Simulation summary

r2SCAN+rVV10 gives monoclinic Ba3AgBi6Se13 (space group P21/m, No. 11) a net magnetization of 0.016 T and a spin polarization at E_F of -46 %.
r2SCAN+rVV10 predicts that Ba2MnS4 (space group I4/mmm) has a net magnetization of 0.21 T and a spin polarization at E_F of 68 %.
r2SCAN+rVV10 gives rhombohedral Cs2EuNb6Br18 (space group R-3, No. 148) a net magnetization of 0.10 T.
r2SCAN+rVV10 gives tetragonal CaPu2Te4 (space group I-42d, No. 122) a net magnetization of 0.55 T.
r2SCAN+U+rVV10 predicts that cubic Fr2NaVCl6 (space group Fm-3m, No. 225) has a net magnetization of 0.084 T.
r2SCAN predicts that CoNi2Ga3 (space group P4/mmm) has a net magnetization of 0.17 T and a spin polarization at E_F of -2 %.
r2SCAN predicts that Mg3ReN4 (space group Pmn21) has a net magnetization of 0.11 T.
r2SCAN gives tetragonal CoPd4Pt4 (space group I4/mmm, No. 139) a net magnetization of 0.46 T and a spin polarization at E_F of -38 %.
r2SCAN predicts that triclinic EuY2Si3O10 (space group P-1, No. 2) has a net magnetization of 0.40 T.
r2SCAN predicts that tetragonal Ba2CuAuO4 (space group P4/mmm, No. 123) has a net magnetization of 0.056 T and a spin polarization at E_F of -68 %.
r2SCAN gives Ti5Sn (space group P-62m) a net magnetization of 0.047 T and a spin polarization at E_F of -17 %.
r2SCAN predicts that zircon-type EuCrO4 has a net magnetization of 0.95 T and a spin polarization at E_F of 100 %.
r2SCAN predicts that CeUN2H (space group P4/nmm) has a net magnetization of 0.47 T and a spin polarization at E_F of 87 %.
r2SCAN predicts that cubic Rb2KVH6 (space group Fm-3m, No. 225) has a net magnetization of 0.14 T.
r2SCAN gives cubic ScHfFe4 (space group F-43m, No. 216) a net magnetization of 0.94 T and a spin polarization at E_F of -1 %.
r2SCAN gives monoclinic VFe4Ga (space group C2/m, No. 12) a net magnetization of 1.27 T and a spin polarization at E_F of -13 %.